compound  space group  case  functional  remark  electron effective mass [mₑ]
scheelite strontium tungstate  -  +3% shear strain between [001] and [100]  DFT-PBEsol  -  2.93
O1-nickel dioxide  -  +2.25% shear strain between [11-20] and [1-100]  r²SCAN+D3(BJ)  doubtful  0.79
Na2AgTlF6  R3  at 2.5 GPa  DFT (r2SCAN)  -  0.61
Pb2Hg3SSe4  R3m  -  DFT-PBEsol  -  0.16